r2SCAN predicts that monoclinic MgBe$_{8}$P$_{6}$ (space group P2$_{1}$/m) has an E$_{f}$ of -0.40 eV/atom. r2SCAN predicts that rhombohedral YGaO$_{2}$ (space group R-3m) has an E$_{f}$ of -2.76 eV/atom. r2SCAN predicts that triclinic B$_{22}$C$_{7}$ (space group P1) has an E$_{f}$ of -0.08 eV/atom. r2SCAN gives monoclinic Li$_{4}$O(O$_{2}$) (space group C2/m) an E$_{f}$ of -1.70 eV/atom. PBEsol gives tetragonal NiPd$_{2}$Cd (space group P4/mmm) an E$_{f}$ of -0.12 eV/atom. r²SCAN+rVV10 gives triclinic HfSbSiSe$_{6}$ (space group P-1) an E$_{f}$ of -0.70 eV/atom. r2SCAN gives Pr2Mn4GeSiC2 (space group Amm2) an E$_{f}$ of -0.40 eV/atom. r2SCAN gives tetragonal Sc$_{3}$MgSi (space group P4/nmm) an E$_{f}$ of -0.37 eV/atom. r2SCAN gives orthorhombic CdV$_{2}$O$_{6}$ (space group Pbcn) an E$_{f}$ of -2.28 eV/atom. r2SCAN predicts that inverse perovskite Ba$_{3}$SiO has an E$_{f}$ of -1.40 eV/atom. r²SCAN+rVV10 predicts that Cu4(SO4)Se (space group I-4) has an E$_{f}$ of -0.67 eV/atom. r2SCAN gives monoclinic LaRuH$_{6}$ (space group P2/c) an E$_{f}$ of -0.30 eV/atom.